DFT results

[PBEsol] orthorhombic CsHgRbSn in Amm2, Hg_i^{×}, 32-atom cell, chemical potentials of the pure elements: defect formation energy = 0.35 eV
[PET-MAD-S 1.6 (machine-learned potential)] triclinic GaSr3Zn3 in P-1: atomic volume = 27.7 Å^3/atom
[MACE-MPA-0 (machine-learned potential)] trigonal MoN6TaW4 in P3m1, V_Ta^{×}, 48-atom cell, chemical potentials of the pure elements (remark: doubtful: the cells may differ in a second way, such as a distortion that only some of them made, so their differences needn't come from the stated change): defect formation energy = -0.24 eV
[r2SCAN] rhombohedral CaHPZn in R-3m, (11-20) surface plane, 6.0 Å thin film: film thickness measured between the outermost atomic centers = 4.211 angstrom, shortest interatomic distance = 1.648 angstrom
[r2SCAN] hexagonal InSc2Se in P63/mmc, (11-20) surface plane, 5.4 Å thin film: avg. NN distance rNN = 2.714 angstrom, film thickness measured between the outermost atomic centers = 4.277 angstrom, shortest interatomic distance = 2.557 angstrom
[PBEsol] orthorhombic HfO5Y2 in Cmcm, (001) surface plane, 16.1 Å thin film: γ_surf = 1.38 J m⁻²
[HSE06] cubic GdNi2 in Fd-3m, Y_Gd, 1 out of 8: substitution energy = -0.14 eV
[LDA] monoclinic NNi2Ti6 in C2/m, (100) surface plane, 15.1 Å thin film: theoretical E_gap = 0.00 eV
[BEEF-vdW] Sc4Ir2In in R-3m, Pd substituting for Ir, 1 in 8 (remark: doubtful: it includes the strain energy of another functional's geometry): substitution energy = 0.44 eV
[PET-OMat-S (machine-learned potential)] monoclinic Bi3S3SbTe3 in Cm, As_S (next to 3 Bi), 1 out of 9 (remark: doubtful: it includes the strain energy of another functional's geometry): substitution energy = 0.92 eV
[r2SCAN] trigonal CSi in P3m1, Be_Si (site 1 of 5), x_Be = 20%: a = 3.043 angstrom, unit-cell parameter c = 12.77 angstrom, average nearest-neighbor distance at the 4-coordinate dopant site = 1.931 angstrom, change in average atomic volume = -0.818 %
[LDA] tetragonal CuMgZr4 in P4/mmm, Zr_Cu^{×}, 24-atom supercell: average DOS within approximately ±0.4 eV of the Fermi level = 1.049 states/eV per atom
[r2SCAN] orthorhombic ordered ScAs0.25Sb0.75 in Cmmm, Bi_As, 1 out of 4: average DOS within approximately ±0.4 eV of the Fermi level = 0.168 states/eV per atom
[OFR2] rhombohedral C4HfTa4V in R-3m, v_Ta^{×} (site 1 of 2), 40-atom supercell: average DOS within approximately ±0.4 eV of the Fermi level = 0.376 states/eV per atom
[r²SCAN+rVV10] NbAu2 in P6/mmm, Mn substituting for Au, 1 in 18 (remark: doubtful): substitution energy = 0.12 eV
[HSE06] triclinic CaCu4Mg4Sc in P-1: compression modulus = 51 GPa